Computed values

r2SCAN+rVV10 predicts that a surface O atom (bonded to 3 Mo, and to Hf of the adsorbate; 0.1 Å above the adsorbate-free surface's top heavy atom; one of 2 alike) beside intact adsorbed HfF4 on Mo(110)-(2×1) with 0.5 ML of O in threefold hollow sites (surface coverage 0.89 nm⁻²) has a length of the shortest oxygen–molybdenum bond of 2.04 Å, a length of the longest oxygen–molybdenum bond of 2.15 Å and a d(O–Hf_ads) of 2.24 Å.